First-principles data

Q: What does r2SCAN ΔSCF on r2SCAN+rVV10 geometries give for a surface O atom (bonded to 3 Hf; 3.9 Å below the adsorbate-free surface's top heavy atom) beside reacted F2 (split into 2 × F (on Hf)) on amorphous HfO2 with 6.7 OH groups/nm² (adsorption density 0.84 nm⁻²) (remark: its lab check passed, but had no case like this; one small patch, and a learned potential made the glass; other products may be lower)?
A: The O 1s XPS peak position on a binding-energy scale zeroed at the adsorbate-free surface's vacuum level and calibrated with one measured line is 534.21 eV, the O 1s core-level shift with respect to the substrate line is -0.14 eV, the initial-state contribution to the O 1s core-level shift relative to the substrate peak is -0.24 eV and the O 1s XPS shift due to final-state effects, measured from the substrate's own peak is 0.10 eV.

Task: estimate the LAK on r2SCAN geometries result for the F-43m GaAs host with carbon incorporated at 3.7% of the arsenic lattice positions (8.1×10²⁰ cm⁻³) (periodically repeated neutral dopants, lattice constants fixed at the undoped r2SCAN values, no SOC) (remark: not checked against measurements).
Answer: Fermi energy measured down from the top of the valence band in the dopant-free host with as many holes and a uniform neutralizing background 0.246 eV

Task: estimate the r2SCAN+rVV10 result for the reaction N-H* + Mo(NtBu)2(NMe2)2 → N-Mo(NtBu)2(NMe2)* + HNMe2 (Mo(NtBu)2(NMe2)2 = bis(tert-butylimido)bis(dimethylamido)molybdenum) on AlN(0001), with NH2 on three in four of the top Al atoms and NH3 on the rest (1.00 nm² cell) (remark: the polar slab has an unscreened field).
Answer: partial charge of the reacting Mo atom at the transition state from Bader analysis 2.26 e

Task: estimate the optB88-vdW//rev-vdW-DF2 result for NO on Co(0001) (remark: the same calculation in rev-vdW-DF2 missed its lab check on binding energies).
Answer: harmonic free energy of adsorption at 10 Pa and 200 °C -1.37 eV, harmonic free energy of adsorption at 10 Pa and 300 °C -1.13 eV and harmonic free energy of adsorption at 10 Pa and 400 °C -0.88 eV

Task: estimate the transition-state theory on ωB97M-V//r2SCAN+rVV10 result for the reaction [C5H7O2]* + HfCl4 → Cl* + [C5H7O2]HfCl3 at a full inhibitor layer of acetylacetone (enol) (bound by Hacac + NH2* → C5H7O2* + NH3; 3.4 per nm²), less one molecule per cell, on amorphous Si3N4 with 4.3 NH2 and 4.3 NH per nm² (1.16 nm² cell, gas at 10 Pa) (remark: not checked against measurements; an unconfirmed saddle; its edge-sharing tetrahedra may be unusually reactive; one patch of a glass that a learned potential made; the separated products may be too high; the slab has a lower form; with estimated vibrations).
Answer: log10 of the site-normalised net rate (s⁻¹) at 150 °C, parallel reactions not considered -10.8, log10 of the site-normalised net rate (s⁻¹) at 250 °C, parallel reactions not considered -6.4 and log10 of the site-normalised net rate (s⁻¹) at 350 °C, parallel reactions not considered -5.2

Task: estimate the ωB97M-V//ωB97X-D3(BJ) result for the gas-phase dissociation HfCpH⁺ → HfCp⁺ + H (remark: not checked against measurements; a ground state's spin is unsure; spin-contaminated).
Answer: reaction energy for dissociation at 0 K 2.84 eV

Q: What does ωB97M(2)//PBE0-D3(BJ) give for the gas-phase reaction Sn(OiPr)4 → Sn(OiPr)3 + OiPr (remark: not checked against measurements)?
A: The bond dissociation enthalpy (BDE) at 298 K is 332.3 kJ mol⁻¹.

Q: What does r2SCAN meta-GGA give for the O(i)–Au(Si) complex in Si-I (charge +1, Cs symmetry, local vibrational mode: the 2nd highest of 2, mostly of atoms other than the defect's O)?
A: The harmonic wavenumber ν̃ is 605 cm⁻¹, the ω_harm (64-site cell, 1 k-point) is 602 cm⁻¹ and the harmonic LVM frequency with the defect's ¹⁶O replaced by ¹⁸O is 603 cm⁻¹.

Q: What does HSE06 on r2SCAN geometries give for an O atom (bonded to 1 In and 2 Zn; 3.50 Å from the defect) at an O vacancy holding one H (charge -1; as H on metal; the missing O was bonded to 1 Ga and 3 Zn; nearest metals Zn at 2.0 Å, Ga at 2.2 Å, Zn at 2.5 Å, Zn at 2.5 Å and Zn at 2.7 Å) in low-density a-InGaZnO4 model with ρ = 5.53 g·cm⁻³ (remark: such values missed their lab check; a learned potential made the glass; it may ionize in a larger cell; metals trap two of the electrons, and in HSE06 such forms are almost never as stable as charge +1; the sign means little, as η is near 1)?
A: The NQCC C_Q for ¹⁷O is 4.76 MHz.

Q: What does optB86b-vdW give for an antiparallel bilayer of CdI2-type CaCl2 on InSe in AbbA BaC stacking (anion positions in capital letters, lowest plane first, strained to remove the lattice mismatch) (remark: not checked against measurements)?
A: The electrostatic potential difference (vacuum above minus vacuum below) is 50.9 mV, the interlayer shear mode of rigid layers is 18.0 cm⁻¹ and the layer-breathing mode (LBM) frequency for rigid layers is 32.7 cm⁻¹.

Q: What does ωB97X-D3(BJ) give for gaseous SiMe3⁺ (singlet, cation of: trimethylsilyl radical)?
A: The ZPVE is 2.983 eV.

Task: estimate the CCSD(T)//PBE0-D3(BJ) result for the gas-phase reaction PbEt3 → PbEt2 + Et.
Answer: bond dissociation enthalpy (BDE) at 298 K 88.8 kJ mol⁻¹